According to RPBE at r2SCAN's lattice, N on O's site next to a vacancy of O in α-Al2O3 (R-3c) (charge -1, C1 symmetry) has an average distance between the defect N atom and 4 neighboring Al atoms of 1.855 Å.